First-principles data

crystal, space group, system, method, remark, result
nickel monoaluminide (NiAl), "Pm-3m, cubic", "unsupported (100) film with a thickness of 3 nm, made, 21 atomic layers, both faces Al-terminated", r2SCAN meta-GGA, -, density of states at the Fermi level 0.418 states/(eV atom)
tantalum phosphide (TaP), "I41md, tetragonal", "isolated [100] wire in vacuum, 1.2 nm in diameter,, 24 atoms per repeat, as Ta12P12", PBEsol on rescaled r²SCAN geometries, functionals differ widely on its moments; another spin state competes, density of states at the Fermi level 0.637 states/(eV atom)
a-Mo3Al, -, melt-quenched, LDA on PBEsol geometries, a learned potential made the glass, density of states at the Fermi level 0.71 states/(eV atom); energy above the Pm-3n crystal 0.411 eV/atom
titanium trialuminide (Al3Ti), "I4/mmm, tetragonal", "anti-site disordering, D022 structure, long-range order parameter 0.89, where 1 is ordered and 0 random", DFT (PBEsol), -, density of states at the Fermi level 0.49 states/(eV atom); energy above the perfect crystal 0.055 eV/atom
hafnium mononitride (HfN), "Fm-3m, cubic", "random distribution of S on the N sublattice, 2.9 per 100 lattice sites, or 6% of the N sites", DFT (PBEsol), -, density of states at the Fermi level 0.30 states/(eV atom)
Rh, Fm-3m, "free-standing 2.2 nm thick (111) film, 10 atomic layers", PBEsol on rescaled r²SCAN geometries, functionals differ widely on its moments, density of states at the Fermi level 1.41 states/(eV atom)
aluminum (Al), "Fm-3m, cubic", "unsupported (110) film with a thickness of 0.42 nm, made, 3 atomic layers", r2SCAN meta-GGA, -, density of states at the Fermi level 0.412 states/(eV atom)
titanium mononitride (TiN), "Fm-3m, cubic", "unsupported (100) film with a thickness of 0.64 nm, made, 3 atomic layers, with 5.6 O atoms/nm² adsorbed in an ordered layer on the top face", RPBE on rescaled r²SCAN geometries, partly reconstructed from the ideal cut, density of states at the Fermi level (per atom of the conductor) 0.380 states/(eV atom)
titanium (Ti), "P63/mmc, hexagonal", "oxygen atoms inserted at random interstitial positions, 12.0 per 100 lattice sites", DFT (PBEsol), -, density of states at the Fermi level 0.83 states/(eV atom)
RhSi, Pnma, "randomly placed Si atoms on Rh sites, 12.0 per 100 lattice sites, or 24% of the Rh sites", DFT (PBEsol), "a cell changed shape, which a film might not allow", density of states at the Fermi level 0.28 states/(eV atom)
cobalt disilicide (CoSi2), "Fm-3m, cubic", "carbon atoms inserted at random interstitial positions, 2.9 per 100 lattice sites, begun on the site that a DFT search chose", LDA on PBEsol geometries, the interstitials may not be on their most stable site, density of states at the Fermi level 0.30 states/(eV atom)
elemental silver (Ag), "Fm-3m, cubic", "isolated [110] wire in vacuum, 0.55 nm in diameter,, 4 atoms per repeat", RPBE on rescaled r²SCAN geometries, -, density of states at the Fermi level 0.275 states/(eV atom)